{"compound": "monoclinic LaAlTiO5", "space_group": "#15", "system": "on the lattice of LaAlSiO5", "method": "DD-r²SCANH", "calculated band gap [eV]": 6.1}
{"compound": "tetragonal gadolinium orthovanadate (GdVO4)", "space_group": "#141", "system": "+1.5% uniaxial strain along [110]", "method": "DFT-PBEsol", "largest spin moment on one atom [μB]": 6.784, "energy relative to the unstrained cell [meV/atom]": 0.452, "uniaxial stress, positive in tension [GPa]": 0.763}
{"compound": "tetragonal Y2CoNi4Si3", "space_group": "#115", "system": "-2% uniaxial strain along [100]", "method": "DFT-PBEsol", "density of states within about 0.2 eV of the Fermi level [states/eV per atom]": 0.832, "spin polarisation near the Fermi level [%]": -21.43, "largest spin moment on one atom [μB]": 1.425, "energy relative to the unstrained cell [meV/atom]": 2.657, "uniaxial stress, positive in tension [GPa]": -2.530}
{"compound": "elpasolite Cs2KVF6", "method": "DFT-PBEsol", "remark": "doubtful: two programs disagree under PBEsol", "largest spin moment on one atom [μB]": 1.841}